HSE06 gives rhombohedral Zn3Hg2Se4Te (space group No. 160) (at a pressure of 2 GPa) a theoretical smallest direct gap of 0.716 eV.
HSE06 gives monoclinic AgBaBSe3 (space group No. 12) (at a pressure of 6 GPa) a theoretical smallest direct gap of 1.596 eV.
r²SCAN gives tetragonal NbSrNO2 (space group No. 108) (-0.5% [110] uniaxial strain) a volume of 13.4 Å³/atom.
PBEsol on HSE06 bands with spin–orbit coupling predicts that orthorhombic Ga2NP (space group No. 26) (remark: doubtful) has a hole mobility at 300 K (mean over directions) of 112.8 cm²/(V s).
r2SCAN+D3(BJ) gives triclinic CaBaGe4O10 (space group No. 1) (remark: doubtful: it includes the strain energy of another functional's geometry) a formation energy of -2.27 eV/atom.
N12 predicts that monoclinic AgCuGeS2Te (space group No. 8) ((010) biaxial strain, ε = +1.5%) has a theoretical smallest direct gap of 0.378 eV.
r²SCAN gives tetragonal InAl2P3 (indium aluminum phosphide) (space group No. 119) (at a pressure of 2 GPa) (remark: without LO-TO splitting) a highest zone-center phonon frequency of 449 cm-1.
vdW-DF gives trigonal SrCaPt2Ga2 intermetallic (space group No. 164) a density of states within about 0.2 eV of the Fermi level of 0.565 states/eV per atom.
PET-MAD-S 1.6 (machine-learned potential) gives tetragonal CaPbTe2 (calcium lead telluride) (space group No. 123) an elastic constant C44 of 14.17 GPa, a Poisson's ratio (Hill average) of 0.261, a longitudinal speed of sound in a polycrystal of 3.398 km/s, a transverse speed of sound in a polycrystal of 1.933 km/s and an elastic Debye temperature of 197.9 K.
PBEsol predicts that tetragonal NbRu2Ni intermetallic (space group No. 123) has a bulk modulus of 276 GPa.
LDA predicts that BaSF (space group C2/m) (remark: without LO-TO splitting) has a highest zone-center phonon frequency of 502 cm-1.
PET-MAD-S 1.6 (machine-learned potential) gives rhombohedral ordered PtS1.75Te0.25 (space group No. 160) a volume of 21.6 Å³/atom.
PBEsol gives eta-Ti3N2 (at a pressure of 5 GPa) a lowest optical phonon at the zone centre (negative if imaginary) of 139.9 cm⁻¹.
rVV10 predicts that trigonal MoTiS3Se (space group No. 156) (uniaxial [11-20] strain of +2.25%, laterally clamped) has a density of states within about 0.2 eV of the Fermi level of 0.452 states/eV per atom, an energy relative to the unstrained cell of 4.856 meV/atom and a uniaxial stress, positive in tension of 3.389 GPa.
PBEsol predicts that trigonal RuFeCaBa3O9 (space group No. 156) (remark: doubtful: the cells may be in different spin or electronic states, so their differences needn't come from the stated change) has a highest zone-centre vibration of the computed cell of 756.9 cm⁻¹ and a largest spin moment on one atom of 1.986 μB.
PBEsol predicts that BeGeN2 (space group I-42d) (-0.8% biaxial strain in the (100) plane) has a mean lattice thermal conductivity at 300 K of 82.47 W/(m K), a lattice thermal conductivity across the c axis at 300 K of 78.84 W/(m K), a lattice thermal conductivity along the c axis at 300 K of 89.73 W/(m K) and a mean lattice thermal conductivity at 300 K with a single isotope of each element of 102.6 W/(m K).